compound, functional, shortest distance across [Å], interface dipole [eV]
PbZrO3(001) covered by ScAl3(100), r2SCAN+rVV10, 2.00, 1.30